Computed values

[RPBE//rev-vdW-DF2] the reaction Mo(N(CH3)2)4* → Mo(CH3NCH2)(N(CH3)2)3* + H* on Si-terminated tetragonal MoSi2(112) precovered with 4.8 H per nm², 1.65 nm² cell (remark: the surface itself rearranges): energy barrier for the surface reaction from the adsorbed initial state = 1.13 eV
[r2SCAN+rVV10//rev-vdW-DF2] H loss from Ta(CH3)3Cl2* to give Ta(CH2)(CH3)2Cl2* and H* on the Si-terminated (10-12) facet of TaSi2 already carrying 6.5 I adatoms per nm², 1.53 nm² cell (remark: the same calculation in rev-vdW-DF2 missed its lab check on clean surfaces' barriers; the surface itself rearranges; an adsorbed state may be short-lived; the layer rearranges into a higher form than its reference, and a lower one may exist; the search may have missed a lower arrangement of the layer): energy barrier for the surface reaction from the adsorbed initial state = 2.41 eV
[RPBE//rev-vdW-DF2] the reaction RuF5* → RuF4* + F* on Al/Ru-terminated RuAl(110) (remark: it probably has a faster way to split; further bonds break past the saddle): energy barrier for the surface reaction from the adsorbed initial state = 0.04 eV, TS energy vs. gas-phase reactant = -3.78 eV
[RPBE//rev-vdW-DF2] decomposition of surface-bound NH3 to surface-bound NH2 and H on Rh(111) with 11.9 coadsorbed F atoms per nm², 1.01 nm² cell: energy barrier for the surface reaction from the adsorbed initial state = 2.98 eV, change in transition-state energy from the clean surface, with both energies relative to the gas = 0.48 eV
[optB88-vdW//rev-vdW-DF2] dissociation of adsorbed N2H4 into 2 adsorbed NH2 on Ru(0001) with 9.8 preadsorbed CO per nm², 1.02 nm² cell (remark: the same calculation in rev-vdW-DF2 missed its lab check on clean surfaces' barriers): energy barrier for the surface reaction from the adsorbed initial state = 0.74 eV, activation energy of the reverse reaction from the separately adsorbed products = 1.84 eV, change in transition-state energy from the clean surface, with both energies relative to the gas = -0.06 eV
[optB88-vdW//rev-vdW-DF2] the reaction Mo(PhMe)2* → Mo(cyclo[C(CH2)CHCHCHCHCH])(PhMe)* + H* on Mo(110) precovered with 9.1 CO per nm², 1.75 nm² cell (remark: the same calculation in rev-vdW-DF2 missed its lab check on clean surfaces' barriers): energy barrier for the surface reaction from the adsorbed initial state = 0.36 eV, change in transition-state energy from the clean surface, with both energies relative to the gas = -0.12 eV
[r2SCAN+rVV10//rev-vdW-DF2] Al(CH3)2ClI* → Al(CH3)2Cl* + I* on Al/Cu-terminated θ-CuAl2(101) (remark: the same calculation in rev-vdW-DF2 missed its lab check): energy barrier for the surface reaction from the adsorbed initial state = 0.38 eV
[r2SCAN+rVV10//rev-vdW-DF2] Al(CH3)F2* dissociation into AlF2* and CH3* on Pt(111) (remark: the same calculation in rev-vdW-DF2 missed its lab check; a bond is so stretched that an adsorbate may be little more than its pieces): energy barrier for the surface reaction from the adsorbed initial state = 0.10 eV
[rev-vdW-DF2] reaction SiH2Cl2* → SiH2Cl* + Cl* on Si-terminated MnP-type RhSi(011) (axes b < a < c) precovered with 4.4 PF3 per nm², 1.58 nm² cell (remark: this method missed its lab check on clean surfaces' barriers): energy barrier for the surface reaction from the adsorbed initial state = 1.44 eV, activation energy of the reverse reaction from the separately adsorbed products = 1.87 eV, TS energy vs. gas-phase reactant = 1.13 eV
[optB88-vdW//rev-vdW-DF2] Cl loss from SiCl4* to give SiCl3* and Cl* on the Si-terminated (10-12) facet of NbSi2 already carrying 13.7 Si adatoms per nm², 1.53 nm² cell (remark: the same calculation in rev-vdW-DF2 missed its lab check on clean surfaces' barriers; the layer has a lower arrangement that the search missed): energy barrier for the surface reaction from the adsorbed initial state = 0.34 eV, TS energy vs. gas-phase reactant = -0.24 eV
[rev-vdW-DF2] the reaction HI* → H* + I* on Al/Cu-terminated η2-CuAl(001) (axes b < c < a) (remark: this method missed its lab check; the saddle is mainly another motion than the bond's breaking): energy barrier for the surface reaction from the adsorbed initial state = 0.07 eV, TS energy vs. gas-phase reactant = -0.31 eV
[RPBE//rev-vdW-DF2] the reaction CN* → C* + N* on Ir(211) precovered with 3.7 CHC per nm², 1.09 nm² cell (remark: the barrier may be far too high, as the path may not begin at the reactant's lowest pose; the layer rearranges into a higher form than its reference, and a lower one may exist; the search may have missed a lower arrangement of the layer): energy barrier for the surface reaction from the adsorbed initial state = 2.17 eV, activation energy of the reverse reaction from the separately adsorbed products = 1.37 eV, change in transition-state energy from the clean surface, with both energies relative to the gas = 1.25 eV
[optB88-vdW//rev-vdW-DF2] the reaction SiI3OCH3* → CH3O* + SiI3* on Si-terminated ZrSi2(021) (axes c < a < b) (remark: the same calculation in rev-vdW-DF2 missed its lab check; the path may rise further; only an estimate, as no saddle converged; further bonds break past the saddle): energy barrier for the surface reaction from the adsorbed initial state = 0.17 eV, TS energy vs. gas-phase reactant = -0.80 eV
[r2SCAN+rVV10//rev-vdW-DF2] reaction AlH(CH3)2* → Al(CH3)2* + H* on Al-terminated γ-TiAl(110) precovered with 4.4 N(CH3)2 per nm², 1.37 nm² cell (remark: the same calculation in rev-vdW-DF2 missed its lab check on clean surfaces' barriers; the layer rearranges into a higher form than its reference, and a lower one may exist; an adsorbed state may be short-lived; the slab's lower magnetic state isn't used): energy barrier for the surface reaction from the adsorbed initial state = 0.02 eV
[rev-vdW-DF2] surface reaction SiH3CH3(ad) → SiH2CH3(ad) + H(ad) on the Si termination of C54-TiSi2(111) in the presence of 17.6 preadsorbed Ti atoms per nm², 1.36 nm² cell (remark: this method missed its lab check on clean surfaces' barriers; the program warned about an electronic state; an adsorbed state may be short-lived; it may split as it lands): energy barrier for the surface reaction from the adsorbed initial state = 0.04 eV
[optB88-vdW//rev-vdW-DF2] the reaction AlClF* → AlF* + Cl* on Al-terminated NiAl(100) (remark: the same calculation in rev-vdW-DF2 missed its lab check): energy barrier for the surface reaction from the adsorbed initial state = 0.23 eV